r2SCAN meta-GGA gives tetragonal ErRh2Ge2 [No. 139] a free-carrier plasma energy without interband screening of 4.19 eV, an unscreened plasma energy (minimum over polarisation directions) of 3.51 eV, a ħω of the lowest plasmon of 15.43 eV, a quasi-static Q$_{LSPR}$ (−ε$_{1}$/ε$_{2}$) at 633 nm of 0.04, a percentage of solar radiation absorbed by an opaque slab of 44 % and a daylight transmission at 10 nm thickness of 30 %. r2SCAN meta-GGA predicts that Ta$_{6}$VAl [Pm$\bar{3}$] has a real part of the dielectric function at 633 nm of -4.8 and an absorptive part ε$_{2}$ of the complex permittivity for 633 nm light of 28. r2SCAN meta-GGA gives Yb$_{2}$NiOs$_{3}$ [R$\bar{3}$m] an E$_{form}$ of -0.25 eV atom⁻¹. r2SCAN+U predicts that Fe(SeO$_{3}$)$_{2}$ [P2$_{1}$/c] has a m$_{e}$* (7° from [001]) of 2.1 m0, a m$_{n}$* at 7° to the bc-plane normal of 2.5 m0 and an electron m* (∥ b) of 2.7 m0.